First-principles data

We ran B3LYP-D4/C-PCM on the first transition state for Ge-Si bond cleavage by F⁻ in the SiGe cluster model Ge(SiH$_{3}$)$_{3}$-SiH$_{3}$ in water (3 further explicit waters, etchant at 1 mol/L, direct path with no adduct; at this point: Ge-F forms and Ge-Si breaks) and found that its Ge–Si_LG distance (LG: leaving group) is 3.423 Å, its imaginary frequency magnitude is 137 1/cm, its incipient Ge–F bond length is 1.893 Å and its bond angle between the attacking and departing groups is 168 degrees.